Calculated properties

At the PW91 level, Sr2HfSnO6 in P4/m shows a calculated band-gap energy of 3.39 eV.
According to MACE-MPA-0 (machine-learned potential), LaYAl2O6 in R32 (-1.2% [0001] uniaxial strain) has a volume per atom of 10.7 Å³/atom.
At the PBE level, Mo3ReS5Se3 in Pm (+2% [010] uniaxial strain) (remark: doubtful) shows a DOS near EF (about ±0.4 eV) of 0.279 states/eV per atom.
At the PET-MAD-S 1.6 (machine-learned potential) level, RhIrO4 in Cmmm ((100) biaxial strain, ε = -2%) shows an elastic strain energy of 17.12 meV per atom and a mean in-plane stress (negative in compression) of -13.64 GPa.
At the PBEsol level, CsLaMoO5 in P4/nmm (at 9 GPa) (remark: doubtful) shows a hole conductivity effective mass (directional harmonic mean) of 2.501 mₑ.
At the PET-MAD-S 1.6 (machine-learned potential) level, CsTlTiBr6 in P3m1 shows a G_VRH of 4.61 GPa, a VRH Young's modulus of 12.12 GPa, a C11 of 28.27 GPa, a C12 of 10.87 GPa, a C13 of 2.41 GPa and a C33 of 16.36 GPa.
According to PBEsol, SrCa3F8 in Pm-3m (+1% uniaxial strain along [111]) has a volume per atom of 14.0 Å³/atom.
At the PBEsol level, Ga5AlAs6 in P3m1 shows a density of 5.022 g/cm3, a nearest-neighbor distance averaged over all atoms of 2.451 angstrom, an a-axis length of 3.995 angstrom, a c-axis length of 19.74 angstrom and an average As-site bond length (4 nearest neighbors) of 2.453 angstrom.
According to PET-OMat-S (machine-learned potential), Co2PtPd in Pmmm (-1.5% biaxial strain in the (001) plane) has a mean in-plane stress (negative in compression) of -4.756 GPa.
At the HSE06@PBE level, BaMgS2 in R-3m shows a calculated band-gap energy of 2.84 eV.
According to LDA, CaCdI4 in C2/m (remark: doubtful: it includes the strain energy of another functional's geometry) has a formation enthalpy of -1.42 eV/atom.
At the PBEsol level, LiAuS2 in Pnnm (remark: doubtful) shows an average Au-site bond length (4 nearest neighbors) of 2.382 angstrom.
At the r2SCAN level, ZrTi3Si4 in Pm ((001) biaxial strain, ε = +0.5%) shows a DOS near EF (about ±0.2 eV) of 0.280 states/eV per atom, an elastic strain energy of 0.554 meV per atom and a mean in-plane stress (negative in compression) of 1.411 GPa.
According to HSE06, Ge3Si5 in R3m has a calculated lowest direct bandgap of 1.584 eV.
According to LDA, Ti4C3N in Pm-3m (+1.5% [001] uniaxial strain) has a volume per atom of 9.6 Å³/atom.
Experimentally, Fe0.5Ni0.5 (alloy, Fm-3m) has an ordered moment of 2.6 μB (for Fe, neutron diffraction and magnetometry). According to PW91, tetrataenite (NiFe) has a DOS near EF (about ±0.2 eV) of 0.625 states/eV per atom, an avg. Fermi velocity vF of 4.586 10⁵ m/s, a spin polarization around the Fermi energy of -49.01 % and a maximum atom-resolved spin moment of 2.667 Bohr magnetons.
Experiment gives unstrained LiTiO2 (Fm-3m) a density of 3.8 g/cm³ (powder, cubic, disordered Li and Ti). At the PBEsol level, layered LiTiO2 (+0.8% [1-100] uniaxial strain) shows an a-axis length of 2.893 angstrom, a c-axis length of 14.80 angstrom, a density of 4.051 g/cm3, a nearest-neighbor distance averaged over all atoms of 2.055 angstrom, a minimum first-shell coordination distance d_min of O of 2.041 angstrom and a maximum first-shell bond length around oxygen of 2.117 angstrom.
Experiment gives Si3N4 (amorphous) an electron mass of 0.5 m_e (film, approximate value). At the PBEsol level, β-Si3N4 in P63/m shows an effective mass of electrons of 0.50 mₑ.
At the PBE level, ErCo6Sn2Ge4 in P6/mmm shows a volume per atom of 14.5 Å³/atom.
According to LAK, NdRuO3 in Pm-3m has a volume per atom of 12.8 Å³/atom.
According to MS2, LaPt2GeSn in Pmm2 has a DOS near EF (about ±0.2 eV) of 0.532 states/eV per atom.
At the PBE level, BaCaRe2H18 in P-3m1 shows an a-axis length of 5.046 angstrom, a c-axis length of 9.273 angstrom, a density of 4.613 g/cm3, a nearest-neighbor distance averaged over all atoms of 1.780 angstrom, a minimum first-shell coordination distance d_min of H of 1.674 angstrom and a maximum first-shell bond length around hydrogen of 2.063 angstrom.
At the HSE06@PBE level, Ga2SeS in P-6m2 (+2% uniaxial strain along [1-100]) shows a calculated lowest direct bandgap of 1.611 eV.
At the PET-OMat-S (machine-learned potential) level, PdNi3Ge2Si2 in Pm shows a bulk elastic modulus of 142 GPa.
At the PBEsol level, Na2CdSnSe4 in C2/m (-2.25% (010) biaxial strain, out-of-plane dimension fixed) shows an elastic strain energy of 7.926 meV per atom and a mean in-plane stress (negative in compression) of -2.384 GPa.
At the MACE-MPA-0 (machine-learned potential) level, HfTi6C2N5 in R3m (-1.2% biaxial strain in the (0001) plane) shows an elastic strain energy of 4.670 meV per atom and a mean in-plane stress (negative in compression) of -6.245 GPa.
At the PBEsol level, Sc3InGaN5 in Cm shows a formation enthalpy of -1.21 eV/atom.
According to PBE+U, CaCr2B2O7 in R-3c has a formation enthalpy of -2.59 eV/atom.
When unstrained SiO2 (phase not stated) is measured, the band gap is 9.0 eV (indirect). At the PBE level, silica (SiO2) in C2 ((001) biaxial strain, ε = -1%) shows a calculated band-gap energy of 5.70 eV.
At the PET-OMAD-S (machine-learned potential) level, SiGe in P-3m1 shows a bulk elastic modulus of 76 GPa.
According to SevenNet-0 (machine-learned potential), Hf2CoNi3Si4 in C222 ((001) biaxial strain, ε = -1.5%) has an elastic strain energy of 4.475 meV per atom and a mean in-plane stress (negative in compression) of -3.495 GPa.
According to PBEsol, zirconium germanate (ZrGeO4) in Pmn21 has a formation enthalpy of -2.58 eV/atom.